First-principles data

## GaAs [#216], Be_Ga substitutional defect at a 90° Shockley partial with Ga core, Burgers vector 1/6⟨112⟩, line along ⟨110⟩, glide plane (111), core structure: glide set, with the double-period reconstruction, one defect per 16.0 Å of line
HSE06 on r2SCAN geometries results
remark: not checked against measurements; includes the potential of a charged line, which depends on the cell
core-site defect level (+1/-1) above bulk Ev: 0.88 eV

## otherwise H-passivated Si(001)-2×1 surface with rebonded SB steps, reaction GeH4(g) → GeH3* + H* (dissociative adsorption) at two neighbouring rebonded atoms at a step's foot (bare Si and bare Si), 4.73 nm² supercell
r2SCAN+rVV10 results
remark: this method missed its lab check on barriers; other bonds change too; the product isn't quite the equation's
ΔE‡_rev: 1.17 eV

## thermal ALD of CoSi2 on Si-terminated CoSi2(111) from Co(EtCp)2, then Si2H6, doses: 10 Pa for 2 s then 100 Pa for 10 s, with 5 s purges
a mean-field microkinetic model on optB88-vdW//rev-vdW-DF2 (worse than guessing on published processes) results
remark: this model missed its lab check; growth from the precursor alone may be false; the model has no sink for the precursor's carbon, so any that stays limits growth; no growth of CoSi2, with solid SiC favoured; that may be false, as this functional puts deposition too far uphill
net number of Co atoms deposited per unit area per cycle at 100 °C: 0.00 atoms/nm²
net number of Si atoms deposited per unit area per cycle at 100 °C: 0.00 atoms/nm²
net number of Co atoms deposited per unit area per cycle at 200 °C: 0.00 atoms/nm²
net number of Si atoms deposited per unit area per cycle at 200 °C: 0.00 atoms/nm²

## fluorinated (-111) facet of m-HfO₂ (θ_F = 18.3 nm⁻²), surface F atom (bonded to Hf, and to Hf of the adsorbate; 0.1 Å below the adsorbate-free surface's top heavy atom) beside intact adsorbed HfCl4, θ = 0.76 nm⁻²
r2SCAN ΔSCF on r2SCAN+rVV10 geometries results
remark: its lab check passed, but had no case like this; the surface is metastable, as it has a lower form; partly dissociated, with a bond stretched by over 18%; a bond of the surface opens
F 1s core-level binding energy (CLBE, from the surface's pre-adsorption vacuum level, aligned to one measured peak): 691.96 eV

## reaction PtF₅(g) + e⁻ → PtF₄⁻(g) + F(g)
B2GP-PLYP-D3(BJ)//ωB97X-D3(BJ) results
remark: not checked against measurements
thermochemical threshold Eth(0 K): -3.94 eV

## Al(iPr-amd) adsorbed on Cu(111), iPr-amd: N,N'-diisopropylacetamidinate
RPBE//rev-vdW-DF2 results
remark: the same calculation in rev-vdW-DF2 missed its lab check
formation energy referenced to solid Al and gas-phase CH₄, NH₃ and H₂: 7.34 eV

## amorphous oxide with a metal composition of In:Ga:Zn = 5:1:6, O atom (bonded to 3 In and 1 Zn; 3.19 Å from the defect) at an O vacancy holding two H (charge 0; as two H on metals; the missing O was bonded to 1 In, 1 Ga and 1 Zn; nearest metals Zn at 1.9 Å, Ga at 1.9 Å, In at 2.3 Å, Zn at 3.4 Å and Zn at 3.5 Å)
r2SCAN results
remark: not checked against measurements; a learned potential made the glass; with the core hole its sign may differ
initial-state O 1s core-level binding energy shift relative to the O average in the defect-free film: 0.07 eV
initial-state ΔBE(O 1s) vs. the same atom without the defect: -0.01 eV

## amorphous InGaZnO4, In atom (bonded to 5 O; 3.89 Å from the defect) at interstitial H (charge -1; as a hydroxyl; nearest metals Ga at 2.4 Å, Zn at 2.6 Å, In at 2.8 Å, Ga at 3.1 Å and Zn at 3.3 Å)
HSE06 on r2SCAN geometries results
remark: such values missed their lab check, which had only other elements; a learned potential made the glass; metals trap two of the electrons, and in HSE06 such forms are almost never as stable as charge +1; includes a lasting rearrangement of the glass
¹¹⁵In quadrupolar coupling constant C_Q: -231 MHz

## CH₂CH(CH₂)O* → CH₂CHCH₂* + O* on Ir(111)
harmonic transition-state theory on r2SCAN+rVV10//rev-vdW-DF2 results
remark: the same calculation in rev-vdW-DF2 missed its lab check on barriers
log10 of the forward rate constant in s⁻¹ at 200 °C: 1.7
log10 of the forward rate constant in s⁻¹ at 300 °C: 3.8
log10 of the forward rate constant in s⁻¹ at 400 °C: 5.2
log10 of the backward rate constant in site⁻¹ s⁻¹ at 300 °C and unit coverages: -1.7

## rutile TiO₂, oxygen–titanium divacancy (V_O–V_Ti), spin-1/2 center with charge -1 and roughly C1 symmetry
HSE06 results
remark: this charge is never the stable one
sum of O atomic spin populations: 1.06 electrons
sum of Ti atomic spin populations: -0.07 electrons

## VSi₂ [#180], Si lattice sites left vacant at random, 3.2 defects per 100 lattice sites, i.e. 5% of the Si sublattice, static lattice, directionally averaged
PBEsol + Kubo-Greenwood results
remark: not checked against measurements; the host has few or slow carriers, so it may be off severalfold
ρ_res: 127 micro-ohm cm
residual resistivity per unit defect concentration: 40 μΩ cm per % of sites

## WO3 [P21/c], Sn on W's site
r2SCAN with HSE06 band edges results
remark: the host's gap is unsure; the carriers probably lie mostly on the host's atoms
(2+/+) double donor level above the valence band: 1.01 eV
(2+/+) double donor level below the conduction band: 2.10 eV

## α-Al₂O₃, pair made of the aluminum vacancy and hydrogen in an interstitial position (V_Al–Hᵢ), spin-1/2 center with charge -1 and roughly C1 symmetry
HSE06 results
sum of Al atomic spin populations: -0.01 electrons
sum of H atomic spin populations: 0.00 electrons
sum of O atomic spin populations: 1.01 electrons

## InN [#186], C replacing In at the I1 fault, (0001) plane,, charge state +1
PBEsol on r2SCAN geometries results
remark: not checked against measurements
dopant segregation energy at the site closest to the fault plane, taken from the side of the polar fault with the lower dopant energy, negative values meaning segregation is favored: 0.168 eV
dopant segregation energy at the most favorable site near the fault, taken from the side of the polar fault with the lower dopant energy, negative values meaning segregation is favored: -0.001 eV

## fcc Rh(111)/Rh(111) interface with 3.6 × 10¹⁴ Cl atoms/cm² between the two sides, stack given from the bottom upwards, close-packed rows parallel, two leads in alignment
LAK + Landauer transport results
remark: the same calculation in r2SCAN missed its lab check on sharp joins of pure metals; an idealized interface
RA product: 0.245 fΩ m²
R̄: 35.2 %
G/A (Landauer): 1.437 ×10¹⁵ S/m²

## quartz (SiO₂) [#154], silicon-site copper (Cu_Si), charge 0, spin 3/2, about C2 symmetry, nucleus: Cu with 4 O at 1.78 to 1.79 Å, part of the defect and with the most spin
DD-PBE0 on HSE06 geometries results
remark: transition-metal guests' couplings missed their lab check; much of the isotropic part may be the PAW potential's error; the orbital term is left out, and may be large
A_iso(⁶³Cu): -373 MHz

## InCl₃ + CH₃OH → In(CH₃O)Cl₂ + HCl (gas-phase protonolysis)
collision-limit rate theory on ωB97M-V//ωB97X-D3(BJ) results
remark: this method missed its lab check on rates; no saddle was found, and the real rate may be far lower
upper bound on log10(reaction probability per collision) at 100 °C (high-pressure limit): -11.1
upper bound on log10(reaction probability per collision) at 200 °C (high-pressure limit): -8.8
upper bound on log10(reaction probability per collision) at 300 °C (high-pressure limit): -7.3
upper bound on log10(reaction probability per collision) at 400 °C (high-pressure limit): -6.2

## gaseous GaBr3(PH3)
PBE0-D3(BJ) results
μ: 5.49 D
HOMO energy, E_HOMO: -8.02 eV
calculated ε_LUMO − ε_HOMO: 6.44 eV
vibrational zero-point energy: 77.8 kJ/mol
S⦵(298 K): 427 J/(mol K)
strongest IR band position (harmonic): 315 1/cm

## clean (110) surface of molybdenum, MoO2Cl2 adsorbed on a full inhibitor layer of 1,2,4-triazole (bound by triazole → C2H3N3*; 2.6 per nm²), surface cell area 1.54 nm²
r2SCAN+rVV10 results
remark: not checked against measurements
adsorption energy for molecular (undissociated) adsorption, negative if favorable: -2.82 eV

## C [Fd-3m], Mo on C's site, net spin 0 μB at charge +2 and 1 μB at charge +1
HISS results
remark: this method missed its lab check
(2+/+) double donor level above the valence band: 0.25 eV
(2+/+) double donor level below the conduction band: 5.77 eV

## gas-phase dissociative electron attachment e⁻ + AlCl2(NMe3) → AlCl2⁻ + NMe3
CCSD(T)//ωB97X-D3(BJ) results
remark: not checked against measurements
thermochemical threshold Eth(0 K): -0.87 eV

## a-In-Zn-O (cation ratio In:Zn = 1:3), In atom (bonded to 5 O; to 6 O without the defect; 2.75 Å from the defect) at interstitial H (charge -1; as H on metal; nearest metals Zn at 1.6 Å, Zn at 1.9 Å, In at 2.7 Å, Zn at 2.9 Å and Zn at 2.9 Å)
LAK on r2SCAN geometries results
remark: such values missed their lab check, which had only other elements; a learned potential made the glass; usually not the lowest form at this charge; includes a lasting rearrangement of the glass; the sign means little, as η is near 1
¹¹⁵In quadrupolar coupling constant C_Q: 308 MHz

## Li₂ZnSi [#194], at the r2SCAN equilibrium geometry
HSE06 + Boltzmann transport with a constant relaxation time results
remark: the same calculation in r2SCAN missed its lab check on Hall coefficients for a constant mean free path; so anisotropic that a polycrystal's value can lie far from the mean
low-field Hall coefficient R0 for H ∥ a at T = 295 K: -30.6 ×10⁻¹⁰ m³/C
295 K low-field ordinary Hall coefficient (B along c, electrons negative, holes positive): 10.1 ×10⁻¹⁰ m³/C
orientation-averaged normal Hall coefficient at 295 K (low field, negative for n-type conduction): -17.0 ×10⁻¹⁰ m³/C

## Cu segregated to the coincidence interface between Ru(0001) and N-terminated wurtzite AlN(000-1), solute coverage 1 atom per 0.76 nm², 4:3 coincidence cell, 30° rotation, AlN strained 0.5% and 0.5%
RPBE results
remark: the same calculation in r2SCAN missed its lab check; an idealized interface, with no sites tried inside the AlN
Rice-Wang change in cleavage work per impurity atom (negative when embrittling), impurity left on the Ru side of the cleaved interface: -0.30 eV